Calculated properties

## C (Fd-3m), Mg on C's site next to a vacancy of C, charge -2, spin 1, about D3d symmetry, nucleus: C with 4 C at 1.50 to 1.55 Å, 1.5 Å from the atom with the most spin, mean of 6 alike
HSE06 results
A_iso(¹³C): -5.07 MHz
axial component b of the carbon-13 hyperfine tensor (A∥ = a + 2b): 0.40 MHz
Voronoi spin population of the atom: -0.003 electrons
s contribution to the site's PAW-sphere spin magnetisation: -0.002 electrons
l = 1 component of the spin population in the atom's PAW sphere: -0.006 electrons

## 3C-SiC (F-43m), Co on Si's site, 3C polytype, charge -2, spin 3/2, about Td symmetry, nucleus: C with 4 Si at 1.87 to 1.90 Å, 3.61 Å from the atom with the most spin, mean of 12 alike
PBEsol on HSE06 geometries results
A_iso(¹³C): 1.35 MHz
axial component b of the carbon-13 hyperfine tensor (A∥ = a + 2b): 0.20 MHz
Voronoi spin population of the atom: 0.006 electrons